Simulation summary

When Nb4GaC2 in R-3m (+2% uniaxial strain along [11-20]) is calculated with HSE, the theoretical electronic band gap is 0.0 eV.